| formula | symmetry | case | functional | remark | result |
|---|---|---|---|---|---|
| hexagonal GST147 | - | shear strain of +4.5% between the [0001] and [1-100] directions | SCAN+rVV10 | - | ΔE vs. the undeformed cell 6.443 meV/atom; τ 1.490 GPa |
| Sr2CaBr6 | C2/m | +1.5% uniaxial strain along [001] | r2SCAN+D3(BJ) | - | ΔE vs. the undeformed cell 0.650 meV/atom; tension-positive uniaxial stress 0.460 GPa |
| Al1 As2 In2 Sb1 | #164 | -0.5% biaxial strain parallel to (0001) | MACE-MPA-0 (machine-learned potential) | - | ΔE vs. the undeformed cell 0.272 meV/atom; average in-plane stress (tensile positive) -0.367 GPa |
| SrPbCu4O6 | C2/m | -4.5% uniaxial strain along [100], other dimensions held | SevenNet-0 (machine-learned potential) | - | ΔE vs. the undeformed cell 23.71 meV/atom; tension-positive uniaxial stress -13.19 GPa |
| In6S7 | P21/m | -1.5% biaxial strain in the (001) plane | DFT-r2SCAN | - | ΔE vs. the undeformed cell 2.994 meV/atom; average in-plane stress (tensile positive) -1.325 GPa |
| beta-cristobalite silicon(IV) oxide | #122 | (100)-plane biaxial strain: +2.4%, cell clamped out of plane | BKS (force field) | doubtful | ΔE vs. the undeformed cell 22.78 meV/atom; average in-plane stress (tensile positive) 8.604 GPa |
| Ti2FeAuCo2Al2 | P-4m2 | +1.5% biaxial strain in the (001) plane | SevenNet-l3i5 (machine-learned potential) | doubtful: it relaxed to a cell whose proportions differ from the given one's by over 8% | ΔE vs. the undeformed cell 2.563 meV/atom; average in-plane stress (tensile positive) 2.128 GPa |
| YPd₅Al₄ intermetallic | #123 | -0.75% uniaxial strain parallel to [100] | r2SCAN+SOC | doubtful: the k-mesh, or the interpolation on it, may be too coarse | ΔE vs. the undeformed cell 0.332 meV/atom; tension-positive uniaxial stress -0.949 GPa |
| potassium tantalum niobium oxide K₂TaNbO₆ | #8 | uniaxial [001] strain of +2%, laterally clamped | DFT-PBEsol | - | ΔE vs. the undeformed cell 2.723 meV/atom; tension-positive uniaxial stress 3.147 GPa |
| Cl1 Cs1 Ge1 O6 | #149 | -1.6% uniaxial strain parallel to [11-20] | DFT-PBEsol | - | ΔE vs. the undeformed cell 1.820 meV/atom; tension-positive uniaxial stress -2.270 GPa |
| Pt₄CuZn₃ intermetallic | #139 | (110)-plane biaxial strain: +3%, cell clamped out of plane | PET-OMat-S (machine-learned potential) | - | ΔE vs. the undeformed cell 28.87 meV/atom; average in-plane stress (tensile positive) 9.900 GPa |
| AgFeSnSe4 | Imma | +2% biaxial strain in the (001) plane, other dimensions held | SevenNet-0 (machine-learned potential) | - | ΔE vs. the undeformed cell 6.665 meV/atom; average in-plane stress (tensile positive) 2.189 GPa |
| Hf4SnS7Se3 | P3m1 | +1.6% uniaxial strain along [11-20] | rev-vdW-DF2 | - | ΔE vs. the undeformed cell 2.132 meV/atom; tension-positive uniaxial stress 1.900 GPa |
| LiNbO3-type zinc metatitanate | #161 | shear strain of +0.75% between the [0001] and [1-100] directions | DFT-r2SCAN | - | ΔE vs. the undeformed cell 0.137 meV/atom; τ 0.553 GPa |
| anatase titanium(IV) oxide | #141 | -0.5% uniaxial strain parallel to [100] | GFN1-xTB (tight binding) | - | ΔE vs. the undeformed cell 0.077 meV/atom; tension-positive uniaxial stress -0.426 GPa |
| Ni₂In₃ intermetallic | #164 | +1.2% uniaxial strain parallel to [0001] | SG4 | doubtful | ΔE vs. the undeformed cell 1.299 meV/atom |